Simulation summary

Y2RePt3Si4 [P-4m2] by DFT (LDA) → volume 16.5 Å³/atom
ZrTi3Si3Ge [Pm] by SG4 → volume 15.5 Å³/atom
LaAu6Si2 [P4/mmm], -1.6% biaxial strain in the (001) plane by DFT-r2SCAN → volume 18.6 Å³/atom
TiV4Nb [F-43m] by DFT-HSE06 → volume 14.6 Å³/atom